Computed values

Calculations on PdPt3As (space group Cmcm, orthorhombic) with r2SCAN yield an interband ε2 (3 eV) of 11 and an interband ε2 (5 eV) of 7.5.
Calculations on TaFeCo (space group Imma, orthorhombic) with r2SCAN yield an interband ε2 (3 eV) of 18 and an interband ε2 (5 eV) of 9.5.
With r2SCAN+rVV10, we obtain for Nd3Te4 (space group I-43d, cubic) an interband ε2 (0.5 eV) of 11, an interband ε2 (0.75 eV) of 5.0, an interband ε2 (1 eV) of 9.0, an interband ε2 (1.25 eV) of 2.9, an interband ε2 (1.5 eV) of 3.7 and an interband ε2 (2 eV) of 2.9.
With r2SCAN, we obtain for Pd2PtBi (space group Pmma, orthorhombic) an interband ε2 (0.5 eV) of 87, an interband ε2 (0.75 eV) of 68, an interband ε2 (1 eV) of 52, an interband ε2 (1.25 eV) of 46, an interband ε2 (1.5 eV) of 38 and an interband ε2 (2 eV) of 27.
With r2SCAN, we obtain for AlGe (space group Cmc21) an interband ε2 (0.5 eV) of 6.9, an interband ε2 (0.75 eV) of 3.9, an interband ε2 (1 eV) of 2.8, an interband ε2 (1.25 eV) of 1.7, an interband ε2 (1.5 eV) of 3.9 and an interband ε2 (2 eV) of 9.0.
Calculations on Hf3Ir2Zn (space group P4/mmm) with r2SCAN yield an interband ε2 (0.5 eV) of 37, an interband ε2 (0.75 eV) of 35, an interband ε2 (1 eV) of 33, an interband ε2 (1.25 eV) of 26, an interband ε2 (1.5 eV) of 29 and an interband ε2 (2 eV) of 19.
With r2SCAN, we obtain for SrMgRhCu (space group R3m, rhombohedral) an interband ε2 (0.5 eV) of 22, an interband ε2 (0.75 eV) of 17, an interband ε2 (1 eV) of 22, an interband ε2 (1.25 eV) of 15, an interband ε2 (1.5 eV) of 13 and an interband ε2 (2 eV) of 13.
Calculations on Mg3ZnIn12 (space group P4/mmm, tetragonal) with r2SCAN yield an interband ε2 (3 eV) of 4.0 and an interband ε2 (5 eV) of 0.88.
Calculations on TaWRh6 (space group P4/mmm, tetragonal) with r2SCAN yield an interband ε2 (3 eV) of 34 and an interband ε2 (5 eV) of 10.
Calculations on Ba2Ag4Zn3Sn (space group P-4m2, tetragonal) with r2SCAN yield an interband ε2 (0.5 eV) of 84, an interband ε2 (0.75 eV) of 62, an interband ε2 (1 eV) of 40, an interband ε2 (1.25 eV) of 31, an interband ε2 (1.5 eV) of 32 and an interband ε2 (2 eV) of 15.
With r2SCAN, we obtain for Sc6MgCu5 (space group Cmmm, orthorhombic) an interband ε2 (0.5 eV) of 87, an interband ε2 (0.75 eV) of 35, an interband ε2 (1 eV) of 17, an interband ε2 (1.25 eV) of 12, an interband ε2 (1.5 eV) of 9.5 and an interband ε2 (2 eV) of 9.0.
Calculations on Sr3Pd4Bi4 (space group Immm, orthorhombic) with r2SCAN+rVV10 yield an interband ε2 (3 eV) of 9.8 and an interband ε2 (5 eV) of 6.0.